Relaxed structures from a DFT study of the gas-phase oxidative addition Ir(acac)(CO) + PH3 → IrH(acac)(PH2)(CO); acac: acetylacetonate

They can include metastable forms and fragments. Learned potentials proposed many of the starting structures.

A free molecule (6 C, 10 H, 1 Ir, 3 O and 1 P atoms, singlet), relaxed in ωB97X-D3(BJ):
21
pbc="F F F"
Ir 0.037 1.445 -0.978
C -0.791 -0.493 2.823
H -1.793 -0.06 2.96
H -0.786 -1.531 3.181
H -0.091 0.107 3.425
C -0.403 -0.381 1.371
O -0.409 0.81 0.915
C -0.073 -1.538 0.646
H -0.115 -2.49 1.176
C 0.314 -1.565 -0.701
C 0.653 -2.88 -1.357
H -0.015 -3.029 -2.219
H 1.681 -2.83 -1.746
H 0.561 -3.73 -0.669
O 0.416 -0.549 -1.469
C 0.384 2.076 -2.669
O 0.586 2.492 -3.717
H -1.076 2.519 -0.881
P 0.779 3.427 -0.061
H 0.353 4.461 -0.94
H -0.215 3.739 0.909

The reactants' complex (6 C, 10 H, 1 Ir, 3 O and 1 P atoms, singlet), relaxed in ωB97X-D3(BJ):
21
pbc="F F F"
Ir 0.269 1.354 -0.961
C -0.98 -0.566 2.738
H -0.317 0.001 3.409
H -1.042 -1.607 3.081
H -1.977 -0.103 2.793
C -0.462 -0.453 1.325
O -0.377 0.745 0.888
C -0.123 -1.611 0.614
H -0.249 -2.567 1.121
C 0.37 -1.637 -0.704
C 0.697 -2.961 -1.351
H 0.51 -3.812 -0.684
H 1.754 -2.959 -1.657
H 0.092 -3.071 -2.265
O 0.579 -0.623 -1.441
C 0.835 1.945 -2.59
O 1.19 2.337 -3.615
P -0.1 3.428 -0.338
H -1.033 4.225 -1.038
H -0.599 3.579 0.972
H 0.961 4.358 -0.295
